Computed values

Crystal  Symmetry  System  Theory  Result
NbTaP2  Imm2  +0.5% uniaxial strain along [100]  GGA-PBE  strain-induced change in total energy 0.267 meV atom⁻¹; longitudinal stress in uniaxial tension (+) or compression (−) 1.065 GPa
AuCsBr2Cl  Cm  +1.12% shear strain between [100] and [010]  MACE-MPA-0 (machine-learned potential)  strain-induced change in total energy 0.017 meV atom⁻¹; shear stress τ 0.020 GPa